Task: estimate the a mean-field microkinetic model on RPBE//rev-vdW-DF2 (worse than guessing on published processes) result for two-step thermal ALD of Ru on Ru(10-15) with a Ru(ethylbenzene)(1,3-CHD) half-cycle followed by the HCOOH half-cycle (doses: 10 Pa for 2 s then 100 Pa for 10 s, with 5 s purges, PhEt: ethylbenzene, chd: 1,3-cyclohexadiene) (remark: this model missed its lab check; every site acts as a step edge in the model; the precursor already loosens a ligand as it lands; the model has no sink for the precursor's carbon, so any that stays limits growth).
Answer: ALD window lower temperature limit, 50–400 °C scan 125 °C

Q: What does a mean-field microkinetic model on r²SCAN+rVV10//rev-vdW-DF2 (worse than guessing on published processes) give for thermal ALD of Rh on Rh(111) from Rh(EtCp)(chd), then O2, then NH3 (doses: 10 Pa for 2 s then 100 Pa for 10 s then 100 Pa for 10 s, with 5 s purges, chd: 1,3-cyclohexadiene) (remark: this model missed its lab check; depends on steps whose barriers are unknown; the model has no sink for the precursor's carbon, so any that stays limits growth; the slab's lower magnetic state isn't used)?
A: The ALD window lower temperature limit, 50–400 °C scan is 225 °C.